MoSSe (P63mc, #186) by PBE+D3(BJ) => calculated smallest valence-to-conduction band gap at the same k-point 1.595 eV
calcium magnesium fluoride (CaMgF4) (Cmcm, #63) by PBE0@PBE => calculated smallest valence-to-conduction band gap at the same k-point 8.777 eV
Sn3SiO8 (C2/m, #12), cell parameters taken from Sn3GeO8 by GLLB-SC => calculated smallest valence-to-conduction band gap at the same k-point 2.490 eV
Li8SrCdB4O12 (P2/m, #10) by HSE06@PBE => calculated smallest valence-to-conduction band gap at the same k-point 5.287 eV
hafnium zirconium oxide (HfZrO4) (R-3m, #166), under an applied pressure of 6 GPa by HSE03 => calculated smallest valence-to-conduction band gap at the same k-point 5.067 eV
YbMg2SbBi (P3m1, #156), -2.25% strain applied along the [0001] axis by DFT-PBE (remark: 4f levels left out) => calculated smallest valence-to-conduction band gap at the same k-point 0.773 eV
potassium zirconium tungsten chloride (K2ZrWCl6) (P-3m1, #164) by HSE06@PBE => calculated smallest valence-to-conduction band gap at the same k-point 0.966 eV
BeCdSeS (Pmm2, #25) by DFT-PBEsol => calculated smallest valence-to-conduction band gap at the same k-point 1.516 eV